First-principles data

With r²SCAN, we obtain for CrHf<sub>3</sub>Se<sub>6</sub> in R-3 an atomic volume of 23 Å³ per atom.
Calculations on Sr2MnRhO6 in I4/m with r2SCAN+U yield an atomic volume of 12 Å³ per atom.